Calculated properties

lanthanum- and fluorine-doped tetragonal HfO2 (space group P42/nmc) with La on 6.25% of the cation sites and F on 3.12% of the anion sites, stress-free, one quasi-random Hf30La2O62F2 cell
functional: HSE06
remark: not checked against measurements; the tetragonal cell is distorted, and is tetragonal only on average
min(apc, bpc, cpc): 5.121 angstrom
intermediate pseudocubic lattice constant: 5.122 angstrom
longest pseudocubic lattice constant: 5.291 angstrom

non-polar orthorhombic (Pbcn) Hf0.5Zr0.5O2 with V on 6.25% of the cation sites and N on 3.12% of the anion sites, stress-free, one quasi-random Hf15Zr15V2O62N2 cell
functional: r²SCAN
remark: not checked against measurements
min(apc, bpc, cpc): 4.923 angstrom
intermediate pseudocubic lattice constant: 5.194 angstrom
longest pseudocubic lattice constant: 5.719 angstrom

tetragonal (P42/nmc) HfO2 co-doped with 12.5 at.% Ga and 12.5 at.% Nb (cation basis), stress-free, one quasi-random Hf24Ga4Nb4O64 cell
functional: PBEsol
remark: not checked against measurements; the tetragonal cell is distorted, and is tetragonal only on average
min(apc, bpc, cpc): 5.006 angstrom
intermediate pseudocubic lattice constant: 5.017 angstrom
longest pseudocubic lattice constant: 5.254 angstrom

polar orthorhombic (Pca21) ZrO2 with Ca on 3.12% of the cation sites and compensating vacancies on 1.56% of the O sites, clamped to the polar phase's (001) plane at -2% biaxial strain, in its own lowest orientation, one quasi-random Zr31CaO63 cell
functional: PBEsol
remark: not checked against measurements
min(apc, bpc, cpc): 4.953 angstrom
intermediate pseudocubic lattice constant: 5.154 angstrom
longest pseudocubic lattice constant: 5.282 angstrom

lanthanum-doped Hf0.5Zr0.5O2, antipolar orthorhombic phase (Pbca), 6.25% of cation sites doped, 1.56% of oxygen sites vacant as compensation, clamped to the polar phase's (111) plane at -1% biaxial strain, in its own lowest orientation, one quasi-random Hf15Zr15La2O63 cell
functional: r²SCAN
remark: not checked against measurements
min(apc, bpc, cpc): 5.037 angstrom
intermediate pseudocubic lattice constant: 5.102 angstrom
longest pseudocubic lattice constant: 5.265 angstrom

tetragonal (P42/nmc) ZrO2 with Cr on 18.8% of the cation sites and compensating vacancies on 4.69% of the O sites, stress-free, one quasi-random Zr26Cr6O61 cell
functional: PBEsol
remark: not checked against measurements; the tetragonal cell is distorted, and is tetragonal only on average
min(apc, bpc, cpc): 5.026 angstrom
intermediate pseudocubic lattice constant: 5.063 angstrom
longest pseudocubic lattice constant: 5.092 angstrom

monoclinic (P21/c) Hf0.5Zr0.5O2 with In on 12.5% of the cation sites and Ta on 12.5% of the cation sites, stress-free, one quasi-random Hf12Zr12In4Ta4O64 cell
functional: r²SCAN
remark: not checked against measurements
min(apc, bpc, cpc): 5.124 angstrom
intermediate pseudocubic lattice constant: 5.187 angstrom
longest pseudocubic lattice constant: 5.312 angstrom

ZrO2 in the antipolar Pbca structure with a cation-site Si doping level of 6.25%, clamped to the polar phase's (111) plane at -1% biaxial strain, in its own lowest orientation, one quasi-random Zr30Si2O64 cell
functional: LDA
remark: not checked against measurements
min(apc, bpc, cpc): 4.968 angstrom
intermediate pseudocubic lattice constant: 5.000 angstrom
longest pseudocubic lattice constant: 5.168 angstrom

monoclinic P21/c ZrO2 co-doped with In (6.25%) and Nb (6.25%) on the cation sublattice, stress-free, one quasi-random Zr28In2Nb2O64 cell
functional: HSE06
remark: not checked against measurements
min(apc, bpc, cpc): 5.142 angstrom
intermediate pseudocubic lattice constant: 5.187 angstrom
longest pseudocubic lattice constant: 5.324 angstrom

monoclinic P21/c HfO2 with 6.25% cation-site Be doping and 3.12% of O sites vacant for charge compensation, stress-free, one quasi-random Hf30Be2O62 cell
functional: r²SCAN
remark: not checked against measurements
min(apc, bpc, cpc): 5.126 angstrom
intermediate pseudocubic lattice constant: 5.145 angstrom
longest pseudocubic lattice constant: 5.314 angstrom

monoclinic P21/c Hf0.5Zr0.5O2 with 18.8% cation-site Fe doping and 4.69% of O sites vacant for charge compensation, stress-free, one quasi-random Hf13Zr13Fe6O61 cell
functional: LDA
remark: not checked against measurements; an electronic state is unsure
min(apc, bpc, cpc): 5.062 angstrom
intermediate pseudocubic lattice constant: 5.094 angstrom
longest pseudocubic lattice constant: 5.224 angstrom

calcium-doped HfO2, antipolar orthorhombic phase (Pbca), 3.12% of cation sites doped, 1.56% of oxygen sites vacant as compensation, clamped to the polar phase's (111) plane at -1% biaxial strain, in its own lowest orientation, one quasi-random Hf31CaO63 cell
functional: LDA
remark: not checked against measurements
min(apc, bpc, cpc): 4.944 angstrom
intermediate pseudocubic lattice constant: 5.005 angstrom
longest pseudocubic lattice constant: 5.167 angstrom